First-principles data

According to OFR2, skutterudite CeFe4P12 has a heat of formation of -0.68 eV/atom.
At the HSEsol level, Er-211 (BaEr2CuO5) (No. 62) (remark: 4f levels left out) shows a calculated direct band gap of 3.69 eV.